Q: What does r²SCAN+rVV10//rev-vdW-DF2 give for MoO(OH)Br2(ads) → MoO2Br2(ads) + H(ads) on Si-terminated Mo5Si3(110) (remark: this method puts whole depositions too far uphill)?
A: The ΔE_r (each adsorbed species calculated separately) is 0.10 eV.

Q: What does PBE0-D3(BJ) on r²SCAN+rVV10 geometries give for the reaction Sn-O + NH3 → Sn-NH2 + H-O of one molecule with one Sn-O bond in glassy SnO2 (for a single typical 2.12 Å bond, target Sn 6-fold coordinated by O, leaving O 4-fold by Sn at 95°, 100° and 117° to the bond) (remark: the same calculation in r2SCAN+rVV10 missed its lab check on reaction energies; a learned potential made the glass; other bonds change too; the search is unsure in glasses with a metal)?
A: The net reaction energy E_rxn (reference: molecule in vacuum and empty glass matrix, negative values favorable) is 1.75 eV.

Q: What does optB88-vdW//rev-vdW-DF2 give for the reaction Sc(Me-amd)Cp2* → ScCp2* + Me-amd* on Sc/Si-terminated ScSi(010) (axes c < a < b) (Me-amd: N,N'-dimethylacetamidinate) (remark: this method puts whole depositions too far uphill; an adsorbate's ring lies on the surface, and has nearly left its metal)?
A: The ΔE_r (each adsorbed species calculated separately) is -0.09 eV.

Q: What does r²SCAN+rVV10//rev-vdW-DF2 give for the reaction Pt(CH3)2(cod)* → Pt(CH2)(CH3)(cod)* + H* on Pt(111) (cod: 1,5-cyclooctadiene) (remark: this method puts whole depositions too far uphill; an adsorbate's ring lies on the surface, and has nearly left its metal)?
A: The ΔE_r (each adsorbed species calculated separately) is -0.36 eV.

Task: estimate the PBE0-D3(BJ) on r²SCAN+rVV10 geometries result for the reaction Si-O + H2S → Si-SH + H-O of one molecule with one Si-O bond in glassy La2Si2O7 (a single typical 1.66 Å bond between the attacked Si (bound to 4 O) and the leaving O (bound to 2 Si, bond angle 118°)) (remark: the same calculation in r2SCAN+rVV10 missed its lab check on reaction energies; a learned potential made the glass; other bonds change too; the search is unsure in glasses with a metal).
Answer: net reaction energy E_rxn (reference: molecule in vacuum and empty glass matrix, negative values favorable) 1.40 eV

Q: What does RPBE//rev-vdW-DF2 give for the formation of SiH3SiHSiH3* and H* from Si3H8* on the Co/Si-terminated CoSi(100) slab with Cl preadsorbed at an areal density of 8.5 nm⁻² (surface cell area 1.17 nm²) (remark: not checked against measurements; the surface itself rearranges; it may split as it lands; the layer rearranges into a higher form than its reference, and a lower one may exist)?
A: The ΔE_r (each adsorbed species calculated separately) is 1.88 eV.

Task: estimate the rev-vdW-DF2 result for the dissociation of adsorbed Si3H8 into adsorbed SiH3SiH2 and SiH3 on the Ni/Si-terminated NiSi(111) surface bearing 1.3 N,N'-diisopropylacetamidinate (iPr-amd) per nm² (1.54 nm² cell, iPr-amd: N,N'-diisopropylacetamidinate) (remark: not checked against measurements; an adsorbed state may be short-lived; only a state on top of the layer, and a chemisorbed one may have been missed; it may split as it lands).
Answer: ΔE_r (each adsorbed species calculated separately) -1.45 eV

Task: estimate the rev-vdW-DF2//r²SCAN+rVV10 result for the ligand transfer F* + Zn(acac)2 → acac* + ZnF(acac), which hands acac to the added Al atom (originally bonded to 5 F) on defective α-AlF3(01-12) surface with one AlF3 added as an ad-unit (1.92 nm² surface cell) (remark: not checked against measurements; the product has a lower form).
Answer: ΔE (most strongly bound state found → separated products) 2.56 eV

Q: What does rev-vdW-DF2 give for the reaction CH3OH* → CH3O* + H* on Rh(111) precovered with 1.3 hfac per nm² (1.57 nm² cell, hfac: hexafluoroacetylacetonate) (remark: not checked against measurements)?
A: The ΔE_r (each adsorbed species calculated separately) is 0.15 eV.

Task: estimate the rev-vdW-DF2 result for AlH3Cl(ads) → AlH3(ads) + Cl(ads) on Al/Cu-terminated η2-CuAl(001) in the b < c < a axis setting (remark: this method puts whole depositions too far uphill).
Answer: ΔE_r (each adsorbed species calculated separately) 0.15 eV

Task: estimate the r²SCAN+rVV10 result for the reaction O-H* + O-Pd(acac)* → (O)2Pd* + Hacac (later ligand exchange; following O-H* + Pd(acac)2 → O-Pd(acac)* + Hacac; the grafted Pd is bonded to one O and one OH of the surface) on OH-terminated amorphous SiO2 (4.1 OH nm⁻²) (1.45 nm² supercell) (remark: not checked against measurements; one patch of a glass that a learned potential made; the initial surface has a lower form).
Answer: ΔE_r (to separated products, best site found) 2.77 eV

Q: What does RPBE//rev-vdW-DF2 give for the reaction cyclo[C(CH3)(SiH)CHCHCHCH]* → (MeCp)* + SiH* on Si-terminated ZrSi2(021) (axes c < a < b) (remark: not checked against measurements)?
A: The ΔE_r (each adsorbed species calculated separately) is -0.69 eV.

Q: What does rev-vdW-DF2 give for bond scission in Mo(NH)I* to give MoI* and NH* on a β-Mo2N(001) slab terminated by Mo and N atoms (remark: this method puts whole depositions too far uphill; the program warned about an electronic state)?
A: The ΔE_r (each adsorbed species calculated separately) is 0.49 eV.

Task: estimate the rev-vdW-DF2 result for the reaction Hf(N(CH3)2)3(NH3)(Cp)* → Hf(N(CH3)2)3(Cp)* + NH3* on Hf/N-terminated HfN(100) (remark: this method puts whole depositions too far uphill).
Answer: ΔE_r (each adsorbed species calculated separately) -0.51 eV

Q: What does rev-vdW-DF2//r²SCAN+rVV10 give for the reaction C5H5* → C5H4* + H* (ligand's decomposition on a metal; following CpH → C5H5* + H) on unpassivated Cu(111) surface (0.88 nm² surface cell) (remark: not checked against measurements)?
A: The reaction energy, E(products) − E(reactants) is 1.15 eV.

Task: estimate the r²SCAN on r²SCAN+rVV10 geometries result for the reaction Si-O + HF → Si-F + H-O of one molecule with one Si-O bond in glassy Na2Si2O5 (a single typical 1.61 Å bond between the attacked Si (bound to 4 O) and the leaving O (bound to 2 Si, bond angle 162°)) (remark: the same calculation in r2SCAN+rVV10 missed its lab check on reaction energies; a learned potential made the glass; other bonds change too; the search is unsure in glasses with a metal).
Answer: net reaction energy E_rxn (reference: molecule in vacuum and empty glass matrix, negative values favorable) -0.07 eV

Task: estimate the rev-vdW-DF2//r²SCAN+rVV10 result for the etch step (*N)SiF3 + HF(g) + NH3(g) → *NH + NH3(g) + SiF4(g) (HF breaking the last Si-N back bond, with NH3 as the proton's relay; once the site has reacted with 2 HF) on Si3N4 (amorphous, surface NH2: 4.3 nm⁻², surface NH: 4.3 nm⁻²) (reaction site: Si, initial bonds to F: 1.58, 1.58 and 1.58 Å, to N: 1.67 Å, bond broken: 1.67 Å, cell area: 1.16 nm²) (remark: not checked against measurements; its edge-sharing tetrahedra may be unusually reactive; one patch of a glass that a learned potential made; one site of one small amorphous model; the surface is metastable, as it has a lower form).
Answer: E(separated products) − E(separated reactants) -0.11 eV, relative energy of the adsorbed product state (separated reactants = 0) -0.74 eV and total desorption energy of the two gaseous products 0.64 eV

Q: What does r²SCAN+rVV10//rev-vdW-DF2 give for the reaction N2H4* → 2 NH2* on Ir(211) precovered with 9.1 NH per nm² (1.09 nm² cell) (remark: not checked against measurements; the layer rearranges into a higher form than its reference, and a lower one may exist)?
A: The ΔE_r (each adsorbed species calculated separately) is -1.13 eV.

Task: estimate the RPBE//rev-vdW-DF2 result for the splitting of Al(CH2CHCH2)(C2H5)* into Al(C2H5)* and CH2CHCH2* on the NiAl(100) surface with aluminum as the outermost layer (remark: this method puts whole depositions too far uphill).
Answer: ΔE_r (each adsorbed species calculated separately) -0.92 eV

Task: estimate the rev-vdW-DF2 result for Mo(CO)3* → Mo(CO)2* + CO* on the Mo/Si-terminated tetragonal MoSi2(110) surface (remark: this method puts whole depositions too far uphill).
Answer: ΔE_r (each adsorbed species calculated separately) -0.60 eV

Q: What does rev-vdW-DF2 on r²SCAN+rVV10 geometries give for the reaction Si-H + H2 → Si-H + H2 of one molecule with one Si-H bond in Si-rich a-SiN:H with 13 at.% H (Si52N56H16 model) (at one 1.5 Å bond picked for a low transition state, with the attacked Si bonded to 1 H, 1 N and 2 Si, and the leaving H to 1 Si) (remark: the same calculation in r2SCAN+rVV10 missed its lab check on reaction energies; the glass is a bond-switching model; an exchange, so it measures only a rearrangement of the glass; the search may have missed a lower form)?
A: The reaction energy (relative to the gas-phase molecule and pristine glass, by-product in the gas phase, negative if exothermic) is 0.00 eV.

Task: estimate the RPBE//rev-vdW-DF2 result for the reaction Mo(PhEt)2* → Mo(PhEt)* + PhEt* on Mo(111) (PhEt: ethylbenzene) (remark: this method puts whole depositions too far uphill; an adsorbate's ring lies on the surface, and has nearly left its metal).
Answer: ΔE_r (each adsorbed species calculated separately) -3.24 eV

Task: estimate the r²SCAN+rVV10//rev-vdW-DF2 result for Ta(CH3)NCl2_ad → Ta(CH3)Cl2_ad + N_ad on TaN(10-11) (ε phase, N termination) (remark: this method puts whole depositions too far uphill).
Answer: ΔE_r (each adsorbed species calculated separately) 0.80 eV

Q: What does r²SCAN+rVV10//rev-vdW-DF2 give for the reaction H2* → 2 H* on Si-terminated IrSi(011) (axes b < a < c) precovered with 12.7 H per nm² (surface cell area 1.57 nm²) (remark: not checked against measurements)?
A: The ΔE_r (each adsorbed species calculated separately) is -0.65 eV.

Q: What does RPBE//rev-vdW-DF2 give for the reaction Si2H6* + F* → SiH3SiH2* + HF* on Si-terminated HfSi(210) (axes b < c < a) (remark: not checked against measurements; an adsorbate has partly split)?
A: The ΔE_r (each adsorbed species calculated separately) is 1.15 eV.

Task: estimate the RPBE//rev-vdW-DF2 result for the reaction Ru(dmpd)2* → Ru(CH3C(CH2)CC(CH2)CH3)(dmpd)* + H* on Ru(10-11) (dmpd: 2,4-dimethylpentadienyl) (remark: this method puts whole depositions too far uphill; close to its periodic image, so may depend on the cell's size).
Answer: ΔE_r (each adsorbed species calculated separately) -2.51 eV

Q: What does PBE0-D3(BJ) on r²SCAN+rVV10 geometries give for the reaction Mg-O + HF → Mg-F + H-O of one molecule with one Mg-O bond in amorphous CaMgSi2O6 (at one 2.14 Å bond picked as typical, with the attacked Mg bonded to 4 O, and the leaving O to 1 Si and 3 Mg at angles of 88°, 116° and 133° to the bond) (remark: the same calculation in r2SCAN+rVV10 missed its lab check on reaction energies; a learned potential made the glass; other bonds change too; the search is unsure in glasses with a metal; the molecule falls apart with no barrier)?
A: The net reaction energy E_rxn (reference: molecule in vacuum and empty glass matrix, negative values favorable) is -0.72 eV.

Q: What does r²SCAN+rVV10//rev-vdW-DF2 give for decomposition of CHNH* to CH* + NH* on D0₂₃-structured (I4/mmm) ZrAl3(110) with Al termination (remark: not checked against measurements)?
A: The ΔE_r (each adsorbed species calculated separately) is -1.16 eV.

Q: What does RPBE//r²SCAN+rVV10 give for the reaction O-H* + O-InMe(dmp)* → (O)2In(dmp)* + CH4 (later ligand exchange; following O-H* + InMe2(dmp) → O-InMe(dmp)* + CH4; the grafted In is bonded to one O and one OH of the surface; dmp = 3-dimethylaminopropyl) on OH-covered bixbyite In2O3(111), bridging OH site density 3.4 per nm² (1.78 nm² surface cell) (remark: not checked against measurements)?
A: The best-site reaction energy, products separated is -0.73 eV.

Task: estimate the optB88-vdW//rev-vdW-DF2 result for CH2C(N)NC* → CH2CN* + CN* on Al/Ru-terminated RuAl(110) (remark: not checked against measurements).
Answer: ΔE_r (each adsorbed species calculated separately) -0.01 eV

Q: What does RPBE//rev-vdW-DF2 give for SiClI(a) → SiCl(a) + I(a) on CoSi2(110)-Co/Si (remark: not checked against measurements)?
A: The ΔE_r (each adsorbed species calculated separately) is -0.64 eV.

Task: estimate the HSE06-D3(BJ)//r²SCAN+rVV10 result for the reaction O-AlEt2* + OH → O-AlEt(OH)* + Et (ligand's substitution by a radical; following O-H* + AlEt3 → O-AlEt2* + C2H6; the grafted Al is bonded to one O and one OH of the surface) on hydroxylated α-Al2O3(0001), with 15.3 bridging OH per nm² (1.37 nm² cell) (remark: not checked against measurements).
Answer: energy of reaction between isolated reactants and isolated products -2.41 eV